Calculated properties

rev-vdW-DF2 run on the reaction CHCO* → CH* + CO* on Mo(111) (remark: not checked against measurements) finished: reaction energy (each species adsorbed separately) = 0.27 eV
r2SCAN+rVV10 run on OH-terminated amorphous SiO2 (4.1 OH nm⁻²), reaction [C2H3O2]* + MoO2Br2 → Br* + [C2H3O2]MoO2Br at a full inhibitor layer of acetic acid (bound by AcOH + OH* → C2H3O2* + H2O; 3.4 per nm²), cell footprint 1.45 nm² (remark: not checked against measurements; one patch of a glass that a learned potential made; the slab has a lower form) finished: reaction energy (from the separated reactants to the separated products) = 0.78 eV
rev-vdW-DF2 run on reaction Si2Cl6* → 2 SiCl3* on Si-terminated hexagonal MoSi2(10-11) (remark: not checked against measurements) finished: reaction energy (each species adsorbed separately) = -0.83 eV
optB88-vdW//rev-vdW-DF2 run on elementary step CH2CHC(O)CHCCC* + * → CH2CC(O)CHCCC* + H* on Ir(211) (remark: not checked against measurements) finished: reaction energy (each species adsorbed separately) = 0.10 eV